Calculated properties

HSEsol gives the v<sub>Ta</sub> (q = 0) defect in a sheet of TaNaOCl<sub>4</sub> (calculated in a cell of 28 atoms) a calculated widest band gap in the vicinity of the Fermi level of 3.051 eV, a calculated highest occupied to lowest unoccupied eigenvalue gap of 0.821 eV, a net spin magnetic moment per cell of 1 μB and a largest atomic spin magnetic moment of 0.364 μB.
PBEsol+D3 predicts that the Bi<sub>Te</sub> defect in ordered BaSe<sub>0.5</sub>Te<sub>0.5</sub> (space group R-3m) (substituted fraction x = 1/7) has a net spin magnetic moment per cell of 1 μB and a largest atomic spin magnetic moment of 0.553 μB.
HSE06 predicts that the (001) facet of nickel aluminum phosphide Ni<sub>2</sub>AlP (space group P2<sub>1</sub>/c) (7.8 Å thick) has a calculated bandgap energy of 0.00 eV.
HSE06 gives SnPb4Se5S (space group C2/m) a calculated bandgap energy of 0.00 eV.